{"formula": "reaction WO2Cl2(g) + 3/2 N2H4(g) → W(s) + 3/2 N2(g) + 2 HCl(g) + 2 H2O(g)", "xc": "r²SCAN+rVV10//rev-vdW-DF2", "remark": "this method missed its lab check, putting depositions too far uphill", "electronic reaction energy [eV]": 0.46, "reaction free energy with each gas at 1 bar (200 °C) [eV]": -1.82, "reaction free energy with each gas at 1 bar (300 °C) [eV]": -2.22, "reaction free energy with each gas at 1 bar (400 °C) [eV]": -2.62}
{"formula": "reaction TiF4(g) + 7/2 SiHCl3(g) + 4 H2(g) → TiSi2(s) + SiHF3(g) + 1/2 SiF2(g) + 21/2 HCl(g)", "xc": "r²SCAN+rVV10//rev-vdW-DF2", "remark": "this method missed its lab check, putting depositions too far uphill", "electronic reaction energy [eV]": 8.20, "reaction free energy with each gas at 1 bar (200 °C) [eV]": 5.82, "reaction free energy with each gas at 1 bar (300 °C) [eV]": 5.33, "reaction free energy with each gas at 1 bar (400 °C) [eV]": 4.85}